Calculated properties

- CaAl₂Ga₂O₇ (space group #2): SevenNet-0 (machine-learned potential) shear modulus (Hill average) 39.14 GPa, Young's modulus (Hill average) 104.4 GPa, highest zone-centre vibration of the computed cell 831.2 cm⁻¹, energy of mixing from CaGa4O7 and CaAl4O7 in the C2/c structure -0.957 meV/atom, Poisson's ratio (Hill average) 0.334, longitudinal speed of sound in a polycrystal 6.637 km/s